First-principles data

Q: What does r²SCAN give for ScMn$_2$ (space group Cmcm, No. 63)?
A: The elastic shear modulus is 60 GPa and the Young's modulus (Y) is 138 GPa.

Task: estimate the r²SCAN+rVV10 result for Li$_6$Ca$_2$Ir$_6$As$_7$ (space group P$\bar{6}$, No. 174).
Answer: elastic shear modulus 52 GPa and Young's modulus (Y) 135 GPa

Task: estimate the r²SCAN+rVV10 result for Sc$_2$HfN$_3$ (space group P$\bar{3}$m1, No. 164).
Answer: elastic shear modulus 184 GPa and Young's modulus (Y) 439 GPa

Task: estimate the r²SCAN+rVV10 result for TlBaCaY(C2O4)4·8H2O (space group I-4).
Answer: elastic shear modulus 8 GPa and Young's modulus (Y) 22 GPa

Task: estimate the r²SCAN result for orthorhombic CsTa2Se4 (space group #59).
Answer: elastic shear modulus 22 GPa and Young's modulus (Y) 57 GPa

Q: What does r²SCAN give for Co$_{15}$Ni$_2$Sn (space group P4/mmm, No. 123)?
A: The elastic shear modulus is 97 GPa and the Young's modulus (Y) is 251 GPa.

Task: estimate the r²SCAN+U result for Li$_3$CuF$_6$ (space group Ia$\bar{3}$, No. 206).
Answer: elastic shear modulus 32 GPa and Young's modulus (Y) 81 GPa

Task: estimate the r²SCAN result for CaNdAlO$_4$ (space group Cmcm, No. 63).
Answer: elastic shear modulus 108 GPa and Young's modulus (Y) 269 GPa

Q: What does r²SCAN give for beta-niobium subcarbide?
A: The elastic shear modulus is 126 GPa and the Young's modulus (Y) is 323 GPa.

Task: estimate the r²SCAN+rVV10 result for In$_3$GaGeTe$_4$ (space group Pa$\bar{3}$, No. 205).
Answer: elastic shear modulus 13 GPa and Young's modulus (Y) 33 GPa

Task: estimate the r²SCAN result for Ta$_{14}$InGa$_3$SnC$_{10}$ (space group P3m1, No. 156).
Answer: elastic shear modulus 131 GPa and Young's modulus (Y) 328 GPa

Q: What does r²SCAN give for cubic FeV$_2$O$_4$?
A: The elastic shear modulus is 68 GPa and the Young's modulus (Y) is 182 GPa.